Calculated properties

r2SCAN gives the (101) surface of MnCo5Ga4 [P4/mmm] (11.1 Å film) (remark: doubtful) a ⟨d_NN⟩ of 2.439 Å, a distance between the top and bottom atomic planes of the slab of 10.76 Å and a minimum interatomic distance of 2.378 Å. r2SCAN gives a neutral aluminum-on-zinc antisite defect (Al_Zn) in BaZnGa2Al [I-4m2] (25-atom cell) an average outward relaxation of the first-neighbor shell around the defect of 0.026 Å and a maximum host-atom displacement Δr_max of 0.027 Å. r2SCAN-L gives a sodium-for-iron substitution (Na_Fe) (next to 4 Fe and 4 Si) in Fe3Si [Fm-3m] (1 in 24) a density of states within about 0.4 eV of the Fermi energy of 0.761 states/eV per atom, a spin polarization near the Fermi level of -27.52 %, a total spin magnetic moment of the cell of 46.6 μB and a largest local spin magnetic moment μ_spin of 2.560 μB. LDA gives the (110) V4MoIr5 surface [P4/mmm] (7.7 Å film) a density of states within about 0.2 eV of the Fermi energy of 1.195 states/eV per atom. LDA gives 1T-HfS2 [P-3m1] a harmonic average of the effective mass of holes over crystal directions of 0.721 m_0. HSE06 predicts that the (100) Au6Ag2Zn3 surface [C2/m] (9.2 Å film) (remark: doubtful) has a density of states within about 0.2 eV of the Fermi energy of 0.299 states/eV per atom. r2SCAN gives Sc2Ag2Al [Cmmm] a volume of 19.3 Å3/atom. DD-r2SCANH gives As substituting for Zn in ZnSiO3 [Ibam] (1 in 8) a theoretical energy separation between the highest filled and lowest empty states of 4.484 eV, a total spin magnetic moment of the cell of 1 μB and a largest local spin magnetic moment μ_spin of 0.319 μB. AM05 predicts that the (10-10) Mg3CuAl3Ge2 surface [P-62m] (5.8 Å film) (remark: doubtful) has a work function φ of 3.84 eV. SOGGA gives the (001) BiAlO3 surface [Pcca] (14.7 Å film) an ionisation energy of 5.41 eV. HSE06 gives the (100) Ca3Mg2Ga surface [Cmmm] (8.0 Å film) a density of states within about 0.2 eV of the Fermi energy of 0.657 states/eV per atom. MVS gives the (110) Sc4GeTe4 surface [C2/m] (15.1 Å film) an E_vac − E_CBM of 4.32 eV. HISS predicts that SrTl2O2 [R-3m] has a theoretical E_g of 2.80 eV. HSE06 predicts that a titanium-for-vanadium substitution (Ti_V) (next to 8 V) in V8Rh [I4/mmm] (1 in 24) has an energy of substitution of 0.44 eV. HSE06 predicts that the (110) SrNiIn4 surface [Cmcm] (4.3 Å film) (remark: doubtful: it includes the strain energy of another functional's geometry) has a γ_surf of 0.82 J/m². r2SCAN predicts that the neutral cadmium vacancy (V_Cd) (site 2 of 2) in Cd4SnS5 [I4/mmm] (50-atom cell, from the pure elements) has a defect formation enthalpy ΔH_f of 1.01 eV.